Computed values

Q: What does LDA give for a (100) slab of Si3C2Ge (space group I-4m2, No. 119) (9.8 Å film)?
A: The density of states within about 0.2 eV of the Fermi level is 0.139 states/eV per atom.

Q: What does GGA-PBEsol give for a neutral Ga-on-As antisite in GaAlAsSb (space group R3m) (28-atom cell)?
A: The mean outward shift of the defect site's first shell of neighbours is -0.024 Å and the largest shift of a host atom is 0.096 Å.

Q: What does GGA-PBEsol give for the (11-20) surface of CuPt-ordered InGaAs2 (space group R3m) (10.4 Å film)?
A: The ionization energy is 4.91 eV.

Q: What does GGA-PBEsol give for a sheet of Nb2STe3 (remark: doubtful)?
A: The work function is 5.03 eV.